DFT results

At the r²SCAN level, ZnTeO₄ (Pbcn, no. 60) shows a closest Te–O contact distance of 1.87 Å and a closest Zn–O contact distance of 2.03 Å.
At the r²SCAN level, MgPt4 (I4/m) shows an unscreened plasma frequency of 3.28 eV, a vF,rms of 2.60 ×10⁵ m/s, an interconnect figure of merit ρλ of 14.8 ×10⁻¹⁶ Ω m², a minimum plasma frequency of 3.19 eV, a highest plasma frequency ωp in any direction of 3.33 eV and a resistivity × MFP along the best axis of 13.9 ×10⁻¹⁶ Ω m².
According to r²SCAN, orthorhombic dichromium boride has a total magnetic moment per atom of 0.00 Bohr magnetons per atom.
At the HSE level, NaCr₂Se₄ (P2/m, no. 10) shows a theoretical band gap of 0.00 eV.